Simulation summary

With r²SCAN+U shifted to the HSE06 gap, we obtain for Mn4Ho8Ba5O21 (No. 87) a RI (long-wavelength limit) of 2.00, a high-frequency dielectric constant of 3.99, a refractive index at 589 nm of 2.04, a static electronic birefringence of 0.024, a Δn(589 nm) of 0.028 and an Abbe number (νd) of 35.

With r²SCAN shifted to the HSE06 gap, we obtain for RhCs2Cl2F4 (No. 139) a RI (long-wavelength limit) of 1.71, a high-frequency dielectric constant of 2.93, a refractive index at 589 nm of 1.76, a static electronic birefringence of 0.154, a Δn(589 nm) of 0.178 and a direct optical absorption onset E_onset at 1 μm⁻¹ of 4.60 eV.

Calculations on NbCs3Cl7 (No. 127) with r²SCAN+rVV10 shifted to the HSE06 gap yield a RI (long-wavelength limit) of 1.76, a high-frequency dielectric constant of 3.09, a refractive index at 589 nm of 1.80, a static electronic birefringence of 0.017, a Δn(589 nm) of 0.018 and a direct optical absorption onset E_onset at 1 μm⁻¹ of 3.54 eV.

With r²SCAN+rVV10 shifted to the HSE06 gap, we obtain for CClF3 (No. 36) a RI (long-wavelength limit) of 1.47, a high-frequency dielectric constant of 2.16, a refractive index at 589 nm of 1.48, a static electronic birefringence of 0.107, a Δn(589 nm) of 0.112 and an Abbe number (νd) of 82.

With r²SCAN+U shifted to the HSE06 gap, we obtain for Ba4SrU3O12 (C2) a RI (long-wavelength limit) of 2.01, a high-frequency dielectric constant of 4.06, a refractive index at 589 nm of 2.07, a static electronic birefringence of 0.061, a Δn(589 nm) of 0.091 and a direct optical absorption onset E_onset at 1 μm⁻¹ of 1.98 eV.

Calculations on CaPu2Se4 (I-42d) with r²SCAN shifted to the HSE06 gap yield a RI (long-wavelength limit) of 2.76, a high-frequency dielectric constant of 7.64, a refractive index at 589 nm of 3.24, a static electronic birefringence of 0.020, a Δn(589 nm) of 0.033 and a direct optical absorption onset E_onset at 1 μm⁻¹ of 2.26 eV.

Calculations on UGeO4 (No. 141) with r²SCAN+U shifted to the HSE06 gap yield a RI (long-wavelength limit) of 1.93, a high-frequency dielectric constant of 3.72, a refractive index at 589 nm of 1.96, a static electronic birefringence of 0.043, a Δn(589 nm) of 0.043 and an Abbe number (νd) of 35.

With r²SCAN shifted to the HSE06 gap, we obtain for CaCs2F4 (No. 139) a RI (long-wavelength limit) of 1.50, a high-frequency dielectric constant of 2.25, a refractive index at 589 nm of 1.51, a static electronic birefringence of 0.003, a Δn(589 nm) of 0.003 and an Abbe number (νd) of 84.